{"compound": "Rh", "space_group": "Fm-3m", "system": "Ru impurity on the (111) surface, unreconstructed, with the B step (close-packed, with a triangular microfacet), on the vicinal (332) surface with terraces 12.3 Å wide, one Ru per 8.0 Å of step", "method": "LDA on rescaled PBEsol geometries", "remark": "the same calculation in r2SCAN+rVV10 missed its lab check", "binding energy to the step (from its best terrace site to its best step site, positive if it gathers at steps) [eV]": 0.24, "change in the step energy per length (on moving the Ru from the terrace to the step) [meV/Å]": -30, "log10 of the ratio of its best step site's occupancy to its best terrace site's (dilute Boltzmann estimate at 25 °C)": 4.0, "log10 of the ratio of its best step site's occupancy to its best terrace site's (dilute Boltzmann estimate at 200 °C)": 2.5, "log10 of the ratio of its best step site's occupancy to its best terrace site's (dilute Boltzmann estimate at 400 °C)": 1.8}